Task: estimate the GGA-PBE result for Ti4CdAlC2 (space group P-6m2).
Answer: D(E) averaged from about 0.4 eV below to about 0.4 eV above EF 0.526 states/eV per atom

Q: What does RPBE give for a neutral Sn-site vacancy (site 1 of 3) in Au₅CuSn₆ (space group P3̄m1, trigonal) (cell size N_atoms = 36)?
A: The D(E) averaged from about 0.4 eV below to about 0.4 eV above EF is 0.352 states/eV per atom.

Q: What does r²SCAN give for HfZrN2 (space group P4/mmm)?
A: The D(E) averaged from about 0.4 eV below to about 0.4 eV above EF is 0.300 states/eV per atom.

Q: What does PBE+D3(BJ) give for Cl substituting for S (site 4 of 4) in Mo₃ReS₈ (space group Pmm2, orthorhombic) (Cl doping level: 12.5%) (remark: doubtful: the average over energy may be far from the value at the Fermi level itself, and can even change the other way)?
A: The D(E) averaged from about 0.4 eV below to about 0.4 eV above EF is 0.440 states/eV per atom.

Q: What does GGA-PBE give for a neutral Ru vacancy in B2 ZrRu (space group Pm-3m) (32-atom cell)?
A: The D(E) averaged from about 0.4 eV below to about 0.4 eV above EF is 0.421 states/eV per atom.

Q: What does GGA-PBEsol give for Si substituting for Ge (site 1 of 3) in PdPtGe (space group P1) (1 in 9)?
A: The D(E) averaged from about 0.4 eV below to about 0.4 eV above EF is 0.221 states/eV per atom.

Task: estimate the GGA-PBEsol result for Cu substituting for Fe (site 1 of 2) in BiFe₆Ga (space group P6̄m2, hexagonal) (site fraction 1/18).
Answer: D(E) averaged from about 0.4 eV below to about 0.4 eV above EF 0.800 states/eV per atom, spin polarisation near the Fermi level -22.04 %, net spin magnetisation per cell 38.01 Bohr magnetons and maximum spin magnetic moment on a single atom 2.279 Bohr magnetons

Task: estimate the r²SCAN result for Ge substituting for Sb (next to 1 B and 3 Ga) in BGaSb₂ (space group R3m, rhombohedral) (Ge doping level: 25%).
Answer: D(E) averaged from about 0.4 eV below to about 0.4 eV above EF 0.173 states/eV per atom

Task: estimate the LDA result for Fe substituting for Ni in orthorhombic NiGe (space group Pnma) (6.25% Fe).
Answer: D(E) averaged from about 0.4 eV below to about 0.4 eV above EF 0.339 states/eV per atom

Q: What does r²SCAN give for Co₆IrPtRh₄ (space group P1, triclinic)?
A: The D(E) averaged from about 0.4 eV below to about 0.4 eV above EF is 0.887 states/eV per atom, the spin polarisation near the Fermi level is -38.62 %, the maximum spin magnetic moment on a single atom is 2.195 Bohr magnetons and the mixing enthalpy with respect to Cm IrRh₂Co₃ and Cm PtRh₂Co₃ is 1.705 meV per atom.

Task: estimate the GGA-PBE result for a neutral Cr-on-V antisite in TaV4Cr (space group F-43m) (24-atom cell).
Answer: D(E) averaged from about 0.4 eV below to about 0.4 eV above EF 0.713 states/eV per atom

Q: What does optB86b-vdW give for As substituting for Ge (next to 1 Si and 3 Sn) in ordered Si₀.₅Ge₀.₂₅Sn₀.₂₅ (space group P3m1, trigonal) (site fraction 1/8)?
A: The D(E) averaged from about 0.4 eV below to about 0.4 eV above EF is 0.142 states/eV per atom.

Task: estimate the rev-vdW-DF2 result for Al substituting for Ge (site 5 of 5) in CGe₅Si₃Sn₃ (space group P3m1, trigonal) (Al doping level: 20%).
Answer: D(E) averaged from about 0.4 eV below to about 0.4 eV above EF 0.190 states/eV per atom

Task: estimate the vdW-DF2 result for a neutral Al-site vacancy (site 2 of 4) in Al₉NbTi₂ (space group P1̄, triclinic) (cell size N_atoms = 24).
Answer: D(E) averaged from about 0.4 eV below to about 0.4 eV above EF 0.541 states/eV per atom

Q: What does revPBE give for Au substituting for Pt in L10 iron platinum (doped with 25% gold and biaxially strained by +1.6% in the (001) plane)?
A: The D(E) averaged from about 0.4 eV below to about 0.4 eV above EF is 0.776 states/eV per atom, the spin polarisation near the Fermi level is -58.44 %, the net spin magnetisation per cell is 13.29 Bohr magnetons and the maximum spin magnetic moment on a single atom is 2.975 Bohr magnetons.

Q: What does r²SCAN give for Sn substituting for Al in Al2Cu (space group P-3m1) (1 in 18)?
A: The D(E) averaged from about 0.4 eV below to about 0.4 eV above EF is 0.246 states/eV per atom.